| Compound | Symmetry | System | Functional | Remark | Substitution energy [eV] |
|---|---|---|---|---|---|
| Zr4NiC3 | P63/mmc | Cl substituting for C (site 1 of 2), 1 in 18 | HSE | - | 0.45 |
| TaHfS2Se2 | C2/m | bromine atom occupying a sulfur lattice site (Br_S), 1 in 12 | r²SCAN+D3(BJ) | - | -0.15 |
| Hg$_{2}$Zn$_{6}$S$_{5}$Se$_{3}$ | P3m1 | Te substituting for S (site 4 of 5), 1 in 15 | HSE | doubtful: it includes the strain energy of another functional's geometry | 0.78 |
| Ge$_{3}$Si | P3m1 | Bi substituting for Si (site 1 of 4), 1 in 12 | MACE-MPA-0 (machine-learned potential) | - | 0.86 |